Simulation summary

[DFT-r2SCAN] tetragonal Y₄Ga₂O in I4/mmm, (100) surface, 6.7 Å film: mean distance to the closest neighbouring atom = 2.618 Å, vertical distance between the film's topmost and bottommost nuclei = 4.968 Å, minimum interatomic distance = 2.266 Å
[DFT-PBEsol] tetragonal WMo₆ in I4/mmm, (001) surface, 11.0 Å film: surface energy σ = 3.6 J m⁻²
[r2SCAN+rVV10+SOC] Ta2Nb4As3P3 in Cm: density of states N(E) averaged over approximately EF ± 0.4 eV = 0.225 states/eV per atom
[DFT-HSE06] orthorhombic MoNiB₂ in Pnma (remark: doubtful: it includes the strain energy of another functional's geometry): E_f = -0.4 eV per atom
[DFT-HSE06] tetragonal V₂CrMn in P4/mmm, molybdenum incorporated on the manganese sublattice (Mo_Mn), 1 in 8: substitution energy E_sub = -0.6 eV
[MS-PBEl] hexagonal LaPdSi in P6₃/mmc, (112̄0) surface, 4.2 Å film: density of states N(E) averaged over approximately EF ± 0.2 eV = 1.080 states/eV per atom
[PBEsol+DMFT] ferroelectric LiTaO3 in R3c, Ni substituting for Li, 1 in 8: largest local d moment surviving at long times in the paramagnet = 1.912 Bohr magnetons, largest equal-time local magnetic moment of any d shell = 1.952 Bohr magnetons
[HISS] monoclinic Sc₅SeS₅ in C2/m: computed bandgap = 0.0 eV